{"formula": "olivine-type LuNaSiO4", "xc": "r2SCAN shifted to the HSE06 gap", "n(0)": 1.68, "electronic contribution to the dielectric constant": 2.83, "589 nm refractive index": 1.70, "long-wavelength birefringence": 0.025, "birefringence value (Δn) at λ = 589 nm": 0.026, "Abbe number (νd)": 64}
{"formula": "NaKB2Cl8", "sg": "R-3", "xc": "r2SCAN+rVV10 shifted to the HSE06 gap", "n(0)": 1.69, "electronic contribution to the dielectric constant": 2.84, "589 nm refractive index": 1.70, "long-wavelength birefringence": 0.006, "birefringence value (Δn) at λ = 589 nm": 0.006, "Abbe number (νd)": 53}
{"formula": "EuHP4O12", "sg": "P-1", "xc": "r2SCAN shifted to the HSE06 gap", "n(0)": 1.56, "electronic contribution to the dielectric constant": 2.44, "589 nm refractive index": 1.57, "long-wavelength birefringence": 0.045, "birefringence value (Δn) at λ = 589 nm": 0.050, "Abbe number (νd)": 58}
{"formula": "TaGaF6", "sg": "Fm-3m", "xc": "r2SCAN shifted to the HSE06 gap", "n(0)": 1.46, "electronic contribution to the dielectric constant": 2.12, "589 nm refractive index": 1.48, "Abbe number (νd)": 36, "photon energy at which the direct absorption coefficient reaches 1 μm⁻¹ [eV]": 5.43, "calculated E_onset − Eg [eV]": 0.09}
{"formula": "AlInCaS4", "sg": "Cmcm", "xc": "r2SCAN shifted to the HSE06 gap", "n(0)": 2.17, "electronic contribution to the dielectric constant": 4.71, "589 nm refractive index": 2.26, "long-wavelength birefringence": 0.101, "birefringence value (Δn) at λ = 589 nm": 0.115, "photon energy at which the direct absorption coefficient reaches 1 μm⁻¹ [eV]": 3.22}
{"formula": "InPb2NaCl6", "sg": "R3", "xc": "r2SCAN shifted to the HSE06 gap+SOC", "n(0)": 2.05, "electronic contribution to the dielectric constant": 4.21, "589 nm refractive index": 2.16, "long-wavelength birefringence": 0.010, "birefringence value (Δn) at λ = 589 nm": 0.012, "Abbe number (νd)": 11}
{"formula": "Co2Mg3O7", "sg": "Cmc21", "xc": "r2SCAN+U shifted to the HSE06 gap", "n(0)": 2.77, "electronic contribution to the dielectric constant": 7.68, "589 nm refractive index": 3.60, "long-wavelength birefringence": 0.064, "birefringence value (Δn) at λ = 589 nm": 0.367, "photon energy at which the direct absorption coefficient reaches 1 μm⁻¹ [eV]": 1.80}
{"formula": "Bi2CaS4", "sg": "Cmcm", "xc": "r2SCAN shifted to the HSE06 gap+SOC", "n(0)": 3.52, "electronic contribution to the dielectric constant": 12.4, "589 nm refractive index": 4.26, "long-wavelength birefringence": 0.310, "birefringence value (Δn) at λ = 589 nm": 0.359, "photon energy at which the direct absorption coefficient reaches 1 μm⁻¹ [eV]": 0.98}
{"formula": "AgLiK2Se2", "sg": "Ibam", "xc": "r2SCAN+rVV10 shifted to the HSE06 gap", "n(0)": 2.17, "electronic contribution to the dielectric constant": 4.69, "589 nm refractive index": 2.32, "long-wavelength birefringence": 0.013, "birefringence value (Δn) at λ = 589 nm": 0.031, "photon energy at which the direct absorption coefficient reaches 1 μm⁻¹ [eV]": 2.46}
{"formula": "CrCmOS2", "sg": "C2/m", "xc": "r2SCAN shifted to the HSE06 gap", "n(0)": 2.83, "electronic contribution to the dielectric constant": 8.03, "589 nm refractive index": 3.20, "long-wavelength birefringence": 0.270, "birefringence value (Δn) at λ = 589 nm": 0.422, "photon energy at which the direct absorption coefficient reaches 1 μm⁻¹ [eV]": 2.31}
{"formula": "Yb2RaF8", "sg": "C2/m", "xc": "r2SCAN shifted to the HSE06 gap", "n(0)": 1.50, "electronic contribution to the dielectric constant": 2.26, "589 nm refractive index": 1.51, "long-wavelength birefringence": 0.013, "birefringence value (Δn) at λ = 589 nm": 0.013, "Abbe number (νd)": 150}
{"formula": "C4H5FO2", "sg": "P21/c", "xc": "r2SCAN+rVV10 shifted to the HSE06 gap", "n(0)": 1.63, "electronic contribution to the dielectric constant": 2.67, "589 nm refractive index": 1.67, "long-wavelength birefringence": 0.107, "birefringence value (Δn) at λ = 589 nm": 0.116, "Abbe number (νd)": 25}
{"formula": "PdRb2BrCl3", "sg": "Amm2", "xc": "r2SCAN+rVV10 shifted to the HSE06 gap", "n(0)": 1.73, "electronic contribution to the dielectric constant": 3.00, "589 nm refractive index": 1.78, "long-wavelength birefringence": 0.216, "birefringence value (Δn) at λ = 589 nm": 0.258, "Abbe number (νd)": 22}
{"formula": "YCsSeS", "sg": "P63mc", "xc": "r2SCAN+rVV10 shifted to the HSE06 gap", "n(0)": 2.22, "electronic contribution to the dielectric constant": 4.93, "589 nm refractive index": 2.34, "long-wavelength birefringence": 0.049, "birefringence value (Δn) at λ = 589 nm": 0.067, "Abbe number (νd)": 14}
{"formula": "Na3Sr3AlP4", "sg": "P63mc", "xc": "r2SCAN+rVV10 shifted to the HSE06 gap", "n(0)": 2.56, "electronic contribution to the dielectric constant": 6.53, "589 nm refractive index": 2.91, "long-wavelength birefringence": 0.011, "birefringence value (Δn) at λ = 589 nm": 0.004, "photon energy at which the direct absorption coefficient reaches 1 μm⁻¹ [eV]": 1.99}
{"formula": "CdZn2AsI3", "sg": "Pm", "xc": "r2SCAN+rVV10 shifted to the HSE06 gap", "n(0)": 2.36, "electronic contribution to the dielectric constant": 5.59, "589 nm refractive index": 2.56, "long-wavelength birefringence": 0.036, "birefringence value (Δn) at λ = 589 nm": 0.065, "photon energy at which the direct absorption coefficient reaches 1 μm⁻¹ [eV]": 2.44}
{"formula": "Pt2PdCdO6", "sg": "Cmmm", "xc": "r2SCAN shifted to the HSE06 gap", "n(0)": 2.78, "electronic contribution to the dielectric constant": 7.71, "589 nm refractive index": 3.07, "long-wavelength birefringence": 0.065, "birefringence value (Δn) at λ = 589 nm": 0.237, "photon energy at which the direct absorption coefficient reaches 1 μm⁻¹ [eV]": 2.27}
{"formula": "Ag2AcBSe4", "sg": "I222", "xc": "r2SCAN shifted to the HSE06 gap", "n(0)": 2.78, "electronic contribution to the dielectric constant": 7.72, "589 nm refractive index": 3.10, "long-wavelength birefringence": 0.152, "birefringence value (Δn) at λ = 589 nm": 0.214, "photon energy at which the direct absorption coefficient reaches 1 μm⁻¹ [eV]": 2.25}
{"formula": "Mn8BaO16", "sg": "P2/c", "xc": "r2SCAN+U shifted to the HSE06 gap", "n(0)": 2.56, "electronic contribution to the dielectric constant": 6.57, "589 nm refractive index": 2.91, "long-wavelength birefringence": 0.203, "birefringence value (Δn) at λ = 589 nm": 0.660, "photon energy at which the direct absorption coefficient reaches 1 μm⁻¹ [eV]": 1.63}
{"formula": "AlLaSe3", "sg": "C2/m", "xc": "r2SCAN+rVV10 shifted to the HSE06 gap", "n(0)": 2.59, "electronic contribution to the dielectric constant": 6.71, "589 nm refractive index": 2.79, "long-wavelength birefringence": 0.084, "birefringence value (Δn) at λ = 589 nm": 0.096, "photon energy at which the direct absorption coefficient reaches 1 μm⁻¹ [eV]": 2.90}
{"formula": "CrBiCa2O6", "sg": "Cmc21", "xc": "r2SCAN+U shifted to the HSE06 gap", "n(0)": 2.00, "electronic contribution to the dielectric constant": 3.99, "589 nm refractive index": 2.06, "long-wavelength birefringence": 0.111, "birefringence value (Δn) at λ = 589 nm": 0.130, "photon energy at which the direct absorption coefficient reaches 1 μm⁻¹ [eV]": 2.56}
{"formula": "RhCoCsSe3", "sg": "P21/m", "xc": "r2SCAN+rVV10 shifted to the HSE06 gap", "n(0)": 2.88, "electronic contribution to the dielectric constant": 8.30, "589 nm refractive index": 3.48, "long-wavelength birefringence": 0.559, "birefringence value (Δn) at λ = 589 nm": 1.039, "photon energy at which the direct absorption coefficient reaches 1 μm⁻¹ [eV]": 1.96}
{"formula": "ScHo2Na3Te6", "sg": "C2/m", "xc": "r2SCAN+rVV10 shifted to the HSE06 gap", "n(0)": 2.66, "electronic contribution to the dielectric constant": 7.05, "589 nm refractive index": 3.05, "long-wavelength birefringence": 0.204, "birefringence value (Δn) at λ = 589 nm": 0.415, "photon energy at which the direct absorption coefficient reaches 1 μm⁻¹ [eV]": 2.41}
{"formula": "C11H17Br2InN4OS", "sg": "P-1", "xc": "r2SCAN+rVV10 shifted to the HSE06 gap", "n(0)": 1.90, "electronic contribution to the dielectric constant": 3.63, "589 nm refractive index": 2.07, "long-wavelength birefringence": 0.523, "birefringence value (Δn) at λ = 589 nm": 0.858, "photon energy at which the direct absorption coefficient reaches 1 μm⁻¹ [eV]": 2.77}